Computed values

GAM predicts that ScGa2AlN4 (space group I-4) has a theoretical smallest direct gap of 3.400 eV.
PBEsol+SOC predicts that strontium nickel fluoride (SrNiF6) (space group R-3m, #166) (-4.5% biaxial strain in the (11-20) plane, other dimensions held) has a theoretical smallest direct gap of 1.487 eV.